DFT results

| Formula | Case | Theory | Remark | Ru 3d5/2 core-level binding energy relative to EF (calibrated against one experimental peak) [eV] | Ruthenium 3d5/2 core-electron binding energy shift (ΔCEBE) from the same level in the substrate [eV] |
|---|---|---|---|---|---|
| bare Ru(0001) | surface Ru atom (bonded to 9 Ru, and to 2 C of the adsorbate; 0.1 Å above the adsorbate-free surface's top heavy atom) beside intact adsorbed hexafluorobutadiene, coverage 0.99 per nm² | PBEsol ΔSCF on r²SCAN+rVV10 geometries | its lab check passed, but had no case like this | 279.78 | -0.21 |